First-principles data

Compound	Symmetry	Case	Method	Result
Nb2B3	Cmcm	-	DFT-r2SCAN	resistivity at 300 K of a square wire 8 nm wide in r2SCAN, with any correction for spin-orbit coupling 18.5 μΩ cm; Drude lifetime of the electrons at 300 K in r2SCAN, with any correction for spin-orbit coupling 12.8 fs; phonon-limited resistivity at 77 K by Ziman's formula in r2SCAN, with any correction for spin-orbit coupling 0.83 μΩ cm; plasma energy in r2SCAN, with any correction for spin-orbit coupling 5.67 eV; rise of the phonon-limited resistivity with temperature at 300 K in r2SCAN, with any correction for spin-orbit coupling 0.458 % per K; ratio of the highest to the lowest resistivity by direction in r2SCAN, with any correction for spin-orbit coupling 1.82
rhombohedral RbY3S4	R-3m, rhombohedral	spin-orbit: if heavy	DFT-r2SCAN	resistivity at 300 K of a square wire 8 nm wide in r2SCAN, with any correction for spin-orbit coupling 73.3 μΩ cm